Calculated properties

Formula	Space group	Theory	Computed band-gap energy [eV]
ordered ZnSe0.25Te0.75	P3m1	PBEsol+SOC	0.25